Relaxed structures from a DFT study of an O vacancy near the interface of amorphous La2O3 on amorphous SiO2

They can include metastable forms and reference structures, such as a clean host or a free molecule. Learned potentials proposed many of the starting structures, and made any amorphous part.

A periodic cell (La36O123Si35, charge +1, net moment 1 μB), relaxed in HSE06:
194
Lattice="11 0 0 0 11 0 0 0 26.0342" pbc="T T T"
Si 1.334 3.872 0.059
La 4.884 10.404 0.105
O 5.688 8.08 0.269
O 0.96 8.149 0.358
La 1.323 0.873 0.466
O 7.403 10.797 0.619
La 8.684 2.983 0.748
O 9.97 0.39 0.842
O 2.697 3.348 0.842
O 0.082 3.258 0.878
La 10.306 6.423 0.889
O 2.998 10.486 1.113
La 2.791 6.918 1.366
O 6.106 3.228 1.546
O 8.758 4.942 2.173
La 7.261 8.925 2.448
O 5.364 10.507 2.469
O 0.882 6.041 2.583
O 9.512 8.212 2.558
O 8.613 2.026 2.837
La 6.47 5.23 2.837
O 4.099 5.65 2.932
O 1.326 0.977 2.966
La 10.065 0.047 3.292
La 2.732 3.753 3.32
La 6.379 1.442 3.414
O 2.713 8.216 3.362
La 3.065 10.523 3.469
O 6.386 7.445 4.016
O 4.214 2.311 4.127
La 9.665 3.864 4.146
La 0.223 7.548 4.165
O 7.935 10.231 4.311
O 7.056 4.038 4.629
O 0.467 9.83 4.801
O 1.024 3.597 4.89
La 4.01 7.073 4.925
O 10.089 1.624 5.063
O 3.588 4.889 5.645
O 10.059 5.72 5.614
O 6.319 1.326 5.777
La 1.206 1.485 5.805
La 7.342 8.543 6.029
O 3.045 10.737 5.965
La 5.336 3.401 6.127
O 1.806 7.309 6.068
La 8.458 0.988 6.52
La 1.435 5.088 6.741
O 5.204 8.158 6.84
La 1.386 9.409 6.99
La 8.82 5.554 7.638
O 7.351 10.263 7.634
La 4.864 10.592 7.634
O 10.548 10.902 7.619
O 8.703 3.067 7.651
O 8.749 7.832 7.724
O 1.432 2.744 7.78
O 6.306 4.963 8.108
O 5.002 2.036 8.302
O 10.892 5.228 8.598
O 2.808 9.992 8.661
O 2.919 5.418 8.851
La 4.869 6.769 8.972
La 9.279 9.671 9.08
La 10.531 2.89 9.286
La 6.987 3.002 9.271
La 3.141 2.963 9.373
O 5.172 9.101 9.803
O 8.87 1.293 9.994
O 8.652 4.406 10.275
La 1.175 6.119 10.396
O 0.023 8.405 10.464
O 1.19 3.715 10.763
La 2.979 9.859 10.848
O 2.659 1.25 10.948
O 6.215 6.526 11.089
O 3.215 7.287 11.181
O 8.487 9.777 11.385
O 4.208 3.818 11.547
O 6.611 2.473 11.64
La 6.376 8.803 11.655
La 8.47 0.99 12.103
La 7.98 5.384 12.106
Si 5.417 3.199 12.448
O 5 10.612 12.379
La 2.003 2.592 12.578
O 10.706 6.233 12.628
La 10.309 8.697 12.598
La 4.224 6.093 12.795
O 10.812 1.696 12.924
O 1.543 9.763 12.973
O 6.046 4.465 13.227
O 1.966 5.014 13.301
O 8.206 7.579 13.35
O 4.646 2.105 13.411
Si 4.814 0.497 13.692
Si 0.579 5.622 13.843
O 5.701 7.687 13.85
O 9.582 10.688 13.904
Si 10.569 0.873 14.318
O 3.406 0.143 14.404
Si 2.044 10.259 14.409
O 6.138 0.363 14.642
O 10.682 4.498 14.649
Si 7.142 7.746 14.575
Si 9.405 3.511 14.766
O 0.9 6.828 14.934
O 0.941 0.323 15.011
O 9.841 2.033 15.265
O 2.353 8.961 15.336
O 3.482 6.446 15.421
O 7.364 9.156 15.352
O 8.173 4.099 15.63
O 7.42 6.604 15.7
Si 2.162 7.423 15.754
Si 6.717 10.514 15.908
O 5.588 4.831 16.176
Si 7.182 5.17 16.371
Si 4.178 5.488 16.598
O 7.827 0.365 16.718
O 3.064 4.369 16.946
O 5.463 10.213 16.881
O 2.051 7.407 17.367
O 0.957 2.919 17.737
O 7.586 5.149 17.945
O 4.437 6.466 17.853
Si 8.295 1.146 18.049
O 9.902 1.346 18.121
O 7.574 2.591 18.16
Si 2.365 3.575 18.175
Si 3.297 7.483 18.421
Si 5.183 9.907 18.438
O 3.896 8.955 18.543
O 3.404 2.419 18.595
Si 10.752 2.565 18.769
O 9.752 3.841 18.902
Si 8.132 3.937 18.88
O 6.517 9.195 19.059
O 4.834 0.28 19.216
O 7.868 0.371 19.386
O 1.961 4.564 19.398
Si 3.762 1.351 19.753
O 2.833 6.97 19.85
Si 7.594 9.934 20.029
O 2.43 0.577 20.239
O 0.364 2.192 20.226
O 9.035 9.224 20.259
O 7.619 4.049 20.402
Si 2.497 5.56 20.551
O 4.394 2.21 20.972
Si 1.109 1.02 21.079
O 3.836 4.856 21.106
O 0.318 8.22 21.232
O 0.056 10.812 21.16
Si 10.254 9.429 21.334
O 6.8 10.142 21.409
O 1.477 5.951 21.753
Si 4.393 3.555 21.862
Si 7.452 3.817 21.989
Si 1.328 7.499 22.276
O 2.85 8.109 22.264
O 5.878 3.873 22.362
O 1.65 1.533 22.518
O 8.008 2.366 22.492
O 8.156 5.005 22.803
O 9.548 9.443 22.776
Si 6.298 10.083 22.908
O 4.748 9.689 23.125
O 3.507 3.323 23.198
Si 3.861 8.371 23.476
O 6.391 0.537 23.603
O 7.169 9.01 23.737
Si 2.463 2.18 23.769
O 4.886 7.184 23.828
O 0.825 7.776 23.781
Si 7.553 1.653 23.888
Si 8.752 8.706 23.945
O 9.008 7.132 24.005
Si 8.315 5.681 24.262
O 8.787 0.875 24.618
O 1.356 2.964 24.68
O 3.367 1.331 24.802
O 0.958 10.325 24.802
O 6.969 2.715 24.919
O 3.043 8.671 24.856
O 6.878 5.977 24.983
Si 1.34 8.811 24.985
O 9.203 4.895 25.307
Si 5.523 6.815 25.3
O 9.163 9.306 25.384
La 4.856 3.461 25.73
O 1.342 5.446 25.919
Si 8.829 10.823 25.905
O 4.559 5.74 26.017

A periodic cell (La36O123Si35), relaxed in HSE06:
194
Lattice="11 0 0 0 11 0 0 0 26.0342" pbc="T T T"
Si 1.342 3.874 0.07
La 4.886 10.422 0.104
O 5.678 8.093 0.266
O 0.966 8.161 0.334
La 1.318 0.866 0.474
O 7.396 10.802 0.605
O 9.961 0.397 0.847
La 8.691 2.996 0.773
O 0.087 3.246 0.872
O 2.701 3.343 0.855
La 10.309 6.444 0.908
O 3.001 10.481 1.113
La 2.792 6.966 1.39
O 6.098 3.268 1.555
O 8.778 4.949 2.196
La 7.25 8.966 2.485
O 5.368 10.549 2.465
O 0.89 6.095 2.59
O 9.495 8.213 2.553
La 6.473 5.289 2.826
O 8.6 2.042 2.852
O 4.101 5.68 2.932
O 1.296 0.939 2.95
La 10.059 0.056 3.308
La 2.733 3.787 3.348
La 6.355 1.505 3.429
O 2.746 8.258 3.378
La 3.094 10.572 3.482
O 6.376 7.472 4.029
O 4.125 2.239 4.116
La 9.627 3.879 4.206
La 0.181 7.548 4.206
O 7.926 10.235 4.343
O 6.997 4.071 4.596
O 0.389 9.81 4.843
O 1 3.626 4.889
La 3.999 7.098 4.948
O 10.092 1.635 5.067
O 3.573 4.888 5.62
O 10.014 5.752 5.636
O 6.349 1.415 5.754
La 1.212 1.503 5.812
O 3.004 10.726 5.978
O 1.792 7.317 6.074
La 7.34 8.543 6.074
La 5.34 3.45 6.181
La 8.458 0.988 6.525
La 1.43 5.098 6.771
O 5.194 8.177 6.848
La 1.348 9.416 7.021
O 8.704 3.078 7.625
O 7.33 10.282 7.638
La 8.799 5.573 7.728
La 4.836 10.562 7.691
O 10.55 10.963 7.656
O 1.435 2.752 7.766
O 8.741 7.858 7.78
O 6.283 4.943 8.084
O 4.995 2.03 8.299
O 10.895 5.236 8.612
O 2.779 9.991 8.674
O 2.907 5.398 8.844
La 4.838 6.776 9.037
La 9.279 9.714 9.133
La 10.527 2.876 9.267
La 6.989 2.973 9.286
La 3.135 2.942 9.393
O 5.156 9.131 9.8
O 8.858 1.338 10.02
O 8.607 4.457 10.218
La 1.173 6.109 10.438
O 0.029 8.458 10.461
O 1.155 3.695 10.751
La 2.928 9.857 10.877
O 2.645 1.247 10.956
O 6.158 6.554 11.097
O 3.212 7.279 11.114
O 8.474 9.808 11.397
O 4.19 3.808 11.521
O 6.564 2.432 11.617
La 6.374 8.825 11.67
La 8.024 5.346 12.147
La 8.509 1.08 12.181
Si 5.391 3.183 12.431
O 4.914 10.573 12.402
La 1.965 2.612 12.594
O 10.68 6.259 12.616
La 10.281 8.718 12.614
La 4.243 6.098 12.772
O 10.933 1.495 12.902
O 1.553 9.696 13.007
O 6.012 4.457 13.198
O 1.967 5.079 13.182
O 8.182 7.581 13.343
O 4.61 2.095 13.399
Si 4.762 0.487 13.698
Si 0.565 5.595 13.811
O 5.685 7.701 13.856
O 9.539 10.655 13.935
O 3.356 0.161 14.435
Si 10.571 0.814 14.355
Si 2.036 10.204 14.446
Si 9.332 3.477 14.478
O 6.099 0.349 14.631
O 10.748 4.412 14.558
Si 7.128 7.741 14.579
O 0.922 6.789 14.92
O 0.891 0.179 15.097
O 9.864 2.037 15.179
O 2.427 8.899 15.338
O 3.51 6.378 15.408
O 7.352 9.154 15.356
O 8.27 4.114 15.622
O 7.407 6.603 15.699
Si 2.192 7.36 15.735
Si 6.712 10.52 15.893
O 5.642 4.784 16.168
Si 7.253 5.132 16.335
Si 4.237 5.441 16.584
O 7.825 0.387 16.681
O 5.478 10.225 16.897
O 3.122 4.325 16.953
O 2.078 7.346 17.352
O 0.992 2.892 17.73
O 4.478 6.437 17.834
O 7.614 5.152 17.935
Si 8.308 1.154 18.012
O 9.915 1.339 18.097
O 7.587 2.591 18.169
Si 2.394 3.548 18.171
Si 3.329 7.444 18.394
Si 5.194 9.885 18.441
O 3.912 8.924 18.52
O 3.423 2.392 18.617
Si 10.77 2.555 18.742
O 9.781 3.833 18.898
Si 8.161 3.944 18.863
O 6.522 9.171 19.076
O 4.838 0.242 19.246
O 7.881 0.352 19.337
O 1.979 4.546 19.387
Si 3.775 1.323 19.773
O 2.872 6.947 19.834
Si 7.611 9.934 20.012
O 0.375 2.176 20.208
O 2.439 0.556 20.262
O 9.05 9.221 20.25
O 7.658 4.06 20.398
Si 2.516 5.544 20.535
O 4.409 2.182 20.993
Si 1.114 1.021 21.081
O 3.844 4.832 21.104
O 0.332 8.221 21.213
O 0.061 10.812 21.176
Si 10.264 9.425 21.328
O 6.842 10.175 21.404
O 1.494 5.951 21.734
Si 4.41 3.539 21.864
Si 7.473 3.827 21.979
O 2.865 8.114 22.239
O 5.896 3.873 22.346
Si 1.345 7.5 22.253
O 1.651 1.551 22.517
O 8.024 2.38 22.501
O 8.159 5.015 22.812
O 9.558 9.426 22.77
Si 6.312 10.104 22.892
O 4.761 9.701 23.082
O 3.532 3.316 23.207
Si 3.872 8.39 23.451
O 6.393 0.555 23.597
O 7.173 9.028 23.73
Si 2.471 2.183 23.773
O 4.892 7.203 23.818
O 0.842 7.778 23.758
Si 7.556 1.668 23.893
Si 8.753 8.713 23.945
O 8.999 7.139 24.021
Si 8.307 5.687 24.274
O 8.789 0.884 24.616
O 1.374 2.98 24.68
O 3.367 1.324 24.804
O 3.05 8.702 24.825
O 0.953 10.334 24.783
O 6.967 2.722 24.93
O 6.864 5.981 24.986
Si 1.346 8.823 24.961
O 9.193 4.907 25.325
Si 5.511 6.83 25.297
O 9.167 9.319 25.38
La 4.851 3.482 25.744
O 1.345 5.448 25.943
Si 8.825 10.833 25.904
O 4.538 5.761 26.007

A periodic cell (La36O123Si35), relaxed in HSE06:
194
Lattice="11 0 0 0 11 0 0 0 26.0342" pbc="T T T"
Si 1.329 3.856 0.131
O 5.67 8.08 0.202
La 4.81 10.423 0.162
O 0.964 8.108 0.366
La 1.216 0.85 0.473
O 7.32 10.816 0.652
La 8.591 3.001 0.753
O 9.892 0.331 0.939
O 0.051 3.242 0.911
O 2.707 3.431 0.944
La 10.265 6.385 0.898
O 2.887 10.463 1.11
La 2.756 6.796 1.319
O 6.236 3.295 1.455
O 8.714 4.931 2.189
La 7.269 8.77 2.335
O 9.483 8.101 2.525
O 5.255 10.52 2.509
O 0.844 5.908 2.601
O 1.235 0.987 2.925
O 8.604 2.056 2.908
O 4.158 5.677 2.905
La 6.528 4.982 3.15
O 2.64 8.119 3.303
La 10.037 0.128 3.434
La 2.965 3.792 3.442
La 2.869 10.413 3.443
La 6.49 1.256 3.542
O 5.035 3.052 4.043
La 9.95 3.873 4.008
O 6.412 7.41 4.022
La 0.291 7.545 4.145
O 7.867 10.209 4.085
O 0.66 9.851 4.742
O 1.234 3.493 4.932
La 4.046 7.111 4.876
O 7.636 4.384 5.14
O 9.959 1.729 5.295
O 10.406 5.674 5.471
O 3.679 4.975 5.693
O 3.141 10.992 5.828
La 7.253 8.781 5.933
O 6.377 1.333 5.969
La 1.116 1.488 6.008
O 1.874 7.395 6.033
La 5.574 3.614 6.328
O 5.02 8.527 6.718
La 1.469 5.136 6.802
La 1.669 9.496 6.93
La 8.465 1.318 7.069
La 8.738 5.565 7.106
O 8.76 7.855 7.313
O 10.752 10.692 7.405
La 4.998 10.869 7.597
O 7.424 10.343 7.689
O 1.238 2.819 7.877
O 6.266 5.428 7.905
O 8.312 3.416 8.162
O 5.077 2.513 8.413
O 10.69 5.338 8.6
O 2.724 5.895 8.683
O 2.906 10.898 8.694
La 4.717 7.012 8.789
La 9.454 9.531 8.889
La 2.975 2.389 9.429
La 10.394 3.2 9.517
O 9.255 1.012 9.58
La 6.627 3.994 9.742
O 5.026 9.188 9.728
O 0.244 8.516 10.337
La 1.22 6.231 10.366
O 1.304 3.721 10.767
O 6.011 6.373 10.797
La 2.895 9.864 10.842
O 8.664 3.821 11.14
O 8.436 9.628 11.122
O 3.227 7.317 11.174
O 2.598 1.118 11.271
O 6.366 2.04 11.43
O 4.237 3.675 11.425
La 6.342 8.672 11.51
La 8.484 1.012 11.629
Si 5.38 2.93 12.336
O 4.883 10.382 12.44
La 10.239 8.752 12.466
La 4.32 5.955 12.595
O 10.798 6.358 12.616
O 10.752 1.683 12.669
La 1.9 2.65 12.702
O 1.479 9.626 12.93
O 6.174 4.18 13.003
La 8.437 5.03 12.972
O 2.018 5.053 13.298
O 8.252 7.498 13.347
O 4.546 1.976 13.379
O 9.416 10.742 13.605
Si 4.695 0.361 13.69
O 5.738 7.559 13.713
Si 0.608 5.624 13.822
Si 10.4 0.922 14.078
O 10.547 4.441 14.278
O 3.277 0.06 14.421
Si 1.899 10.205 14.36
Si 7.13 7.714 14.514
O 5.984 0.307 14.688
O 0.759 0.307 14.803
O 9.705 2.064 14.997
O 0.86 6.675 15.063
O 8.14 4.17 15.349
O 7.315 9.139 15.258
O 3.474 6.459 15.445
O 2.148 8.932 15.357
Si 9.839 3.587 15.718
O 7.37 6.604 15.678
Si 2.119 7.383 15.789
Si 6.688 10.481 15.882
O 5.578 4.811 16.132
Si 7.193 5.119 16.288
O 7.846 0.321 16.648
Si 4.179 5.476 16.587
O 5.52 10.129 16.942
O 3.08 4.342 16.971
O 2.063 7.385 17.411
O 1.054 2.789 17.834
O 7.649 5.067 17.855
O 4.458 6.431 17.862
Si 8.33 1.094 17.979
O 9.936 1.29 18.101
O 7.619 2.542 18.105
Si 2.421 3.54 18.221
Si 3.32 7.442 18.444
Si 5.206 9.853 18.49
O 3.908 8.918 18.585
O 3.511 2.437 18.667
Si 10.775 2.502 18.793
Si 8.168 3.882 18.848
O 9.773 3.758 19.039
O 6.511 9.128 19.158
O 4.858 0.238 19.251
O 7.876 0.313 19.303
O 1.973 4.538 19.423
Si 3.81 1.324 19.799
O 2.88 6.925 19.882
Si 7.605 9.933 20.049
O 2.462 0.571 20.271
O 0.348 2.111 20.272
O 9.04 9.227 20.31
O 7.577 4.012 20.356
Si 2.518 5.522 20.579
O 4.439 2.144 21.049
Si 1.139 0.983 21.126
O 3.838 4.791 21.139
O 0.125 10.741 21.234
O 0.259 8.145 21.264
Si 10.255 9.401 21.389
O 6.841 10.255 21.424
O 1.507 5.925 21.785
Si 4.419 3.51 21.905
Si 7.469 3.798 21.954
O 2.796 8.166 22.239
Si 1.313 7.471 22.291
O 5.904 3.864 22.371
O 8.026 2.348 22.481
O 1.68 1.51 22.567
O 8.185 4.992 22.762
O 9.547 9.441 22.831
Si 6.279 10.124 22.898
O 4.718 9.745 23.048
O 3.545 3.285 23.253
Si 3.829 8.437 23.429
O 6.385 0.553 23.638
O 4.857 7.246 23.749
O 7.128 9.012 23.698
Si 2.494 2.148 23.826
O 0.825 7.734 23.803
Si 7.554 1.666 23.891
O 8.956 7.133 24.023
Si 8.7 8.707 23.967
Si 8.268 5.668 24.233
O 8.763 0.893 24.683
O 1.395 2.924 24.758
O 3.024 8.726 24.822
O 0.869 10.288 24.821
O 3.384 1.292 24.863
O 6.967 2.76 24.878
O 6.796 5.946 24.882
Si 1.32 8.792 24.997
Si 5.471 6.833 25.217
O 9.131 4.894 25.309
O 9.055 9.301 25.426
La 4.886 3.509 25.753
O 1.284 5.418 25.905
O 4.458 5.772 25.881
Si 8.757 10.823 25.963

A periodic cell (La36O123Si35, charge -1, net moment 1 μB), relaxed in HSE06:
194
Lattice="11 0 0 0 11 0 0 0 26.0342" pbc="T T T"
Si 1.337 3.914 0.036
O 4.583 5.702 0.034
La 4.875 10.469 0.173
O 0.966 8.169 0.341
O 5.733 8.025 0.374
La 1.383 0.896 0.492
O 7.465 10.779 0.687
O 10.019 0.414 0.834
La 8.702 3.043 0.782
O 2.677 3.369 0.83
O 0.088 3.301 0.858
La 10.339 6.45 0.91
O 2.957 10.367 1.149
La 2.834 7.005 1.366
O 6.265 3.41 1.555
O 8.825 4.98 2.222
O 9.54 8.218 2.549
La 7.267 8.977 2.515
O 0.949 6.095 2.582
O 5.372 10.459 2.567
La 6.486 5.378 2.784
O 8.584 2.035 2.86
O 1.332 1.004 2.973
O 4.106 5.71 2.953
La 6.268 1.577 3.247
La 10.073 0.08 3.282
La 2.681 3.854 3.293
O 2.71 8.241 3.4
La 3.078 10.532 3.489
O 4.142 2.39 4.132
O 6.373 7.51 4.078
La 9.561 3.905 4.235
La 0.227 7.577 4.17
O 8.049 10.156 4.442
O 7.02 4.198 4.602
O 0.479 9.86 4.787
O 0.983 3.68 4.871
O 10.123 1.643 5.048
La 4.004 7.107 4.962
O 6.377 1.458 5.606
La 1.249 1.544 5.727
O 3.556 4.941 5.664
O 10.008 5.787 5.662
O 3.037 10.748 5.995
La 5.334 3.447 6.087
O 1.778 7.348 6.093
La 7.353 8.509 6.092
La 8.419 0.953 6.411
La 1.411 5.126 6.753
O 5.19 8.156 6.893
La 1.333 9.457 6.999
O 8.697 3.057 7.595
O 7.314 10.299 7.63
O 1.447 2.75 7.73
La 8.789 5.57 7.734
La 4.821 10.531 7.702
O 10.532 10.953 7.658
O 8.714 7.849 7.854
O 6.282 4.948 8.119
O 5 2.014 8.253
O 10.886 5.219 8.613
O 2.768 9.943 8.676
O 2.898 5.393 8.864
La 4.84 6.755 9.014
La 9.255 9.746 9.131
La 10.531 2.835 9.199
La 6.987 2.949 9.235
La 3.142 2.939 9.346
O 5.144 9.122 9.817
O 8.884 1.318 10.024
O 8.595 4.434 10.208
La 1.163 6.083 10.428
O 0.044 8.478 10.488
O 1.148 3.669 10.719
O 2.647 1.228 10.912
La 2.893 9.819 10.873
O 6.146 6.544 11.111
O 3.191 7.269 11.143
O 8.455 9.81 11.41
O 4.178 3.788 11.506
O 6.549 2.401 11.585
La 6.358 8.816 11.674
La 8.011 5.33 12.12
La 8.514 1.083 12.17
Si 5.384 3.157 12.404
O 4.875 10.534 12.427
La 1.967 2.589 12.546
O 10.676 6.246 12.612
La 10.274 8.713 12.611
La 4.238 6.075 12.762
O 10.934 1.494 12.915
O 1.536 9.709 13.023
O 6.01 4.425 13.179
O 1.953 5.049 13.19
O 8.178 7.562 13.347
O 4.604 2.074 13.381
Si 4.739 0.471 13.706
Si 0.555 5.584 13.81
O 5.677 7.675 13.867
O 9.528 10.657 13.941
Si 10.559 0.814 14.363
O 3.335 0.172 14.459
Si 9.319 3.479 14.481
Si 2.018 10.212 14.462
O 6.074 0.335 14.645
O 10.722 4.427 14.579
Si 7.123 7.723 14.578
O 0.917 6.788 14.912
O 0.869 0.176 15.122
O 9.851 2.04 15.185
O 2.413 8.903 15.35
O 3.499 6.382 15.406
O 7.343 9.141 15.351
O 8.248 4.099 15.631
O 7.406 6.597 15.712
Si 2.181 7.361 15.733
Si 6.7 10.502 15.894
O 5.626 4.785 16.159
Si 7.238 5.124 16.337
Si 4.225 5.447 16.58
O 7.812 0.375 16.678
O 5.479 10.196 16.911
O 3.111 4.335 16.957
O 2.069 7.342 17.352
O 0.985 2.902 17.711
O 4.472 6.443 17.83
O 7.581 5.136 17.941
Si 8.3 1.139 18.008
O 9.906 1.337 18.072
O 7.572 2.572 18.178
Si 2.387 3.549 18.17
Si 3.318 7.44 18.398
O 3.9 8.92 18.535
Si 5.187 9.874 18.458
O 3.413 2.384 18.599
Si 10.757 2.558 18.712
O 9.767 3.834 18.861
Si 8.146 3.93 18.863
O 6.508 9.162 19.109
O 4.829 0.241 19.244
O 7.894 0.327 19.331
O 1.977 4.533 19.398
Si 3.764 1.324 19.765
O 2.861 6.935 19.833
Si 7.61 9.924 20.034
O 2.425 0.562 20.248
O 0.356 2.18 20.176
O 9.044 9.198 20.268
O 7.673 4.043 20.403
Si 2.509 5.537 20.549
O 4.402 2.188 20.974
Si 1.092 1.03 21.058
O 3.841 4.832 21.115
O 0.044 10.818 21.141
O 0.355 8.235 21.226
Si 10.268 9.424 21.337
O 6.852 10.195 21.424
O 1.48 5.949 21.738
Si 4.41 3.533 21.869
Si 7.483 3.805 21.988
O 5.902 3.855 22.329
Si 1.357 7.499 22.274
O 2.895 8.064 22.271
O 1.607 1.585 22.485
O 8.034 2.353 22.494
O 8.171 4.993 22.815
O 9.57 9.452 22.778
Si 6.31 10.115 22.914
O 4.768 9.681 23.075
O 3.531 3.294 23.201
Si 3.891 8.373 23.493
O 6.376 0.572 23.609
Si 2.432 2.192 23.754
O 0.837 7.801 23.766
O 7.188 9.056 23.751
Si 7.571 1.658 23.903
O 4.911 7.206 23.903
O 9.003 7.148 23.956
Si 8.766 8.723 23.951
Si 8.329 5.696 24.266
O 8.782 0.84 24.619
O 1.349 3.02 24.647
O 3.283 1.285 24.768
O 3.041 8.706 24.838
O 0.949 10.352 24.799
O 7.026 2.747 24.919
O 6.908 5.991 24.997
Si 1.345 8.844 24.977
O 9.241 4.938 25.309
Si 5.543 6.789 25.373
O 9.194 9.303 25.391
La 4.87 3.333 25.8
O 1.361 5.489 25.91
Si 8.864 10.821 25.93
